- titanium(III) nitride (TiN) (Fm3̄m), diffusion of interstitial I, at rest I takes a site of N and pushes that atom out, at the highest saddle for diffusion in three dimensions, I next to 3 N and 3 Ti, host N/Ti displaced off the lattice sites: r²SCAN shortest I-N interatomic distance 2.01 Å, shortest I-Ti interatomic distance 2.38 Å, off-centre distance of iodine from the closest ideal titanium site (vacated) 1.18 Å, d(I–nearest vacant N site) 1.3 Å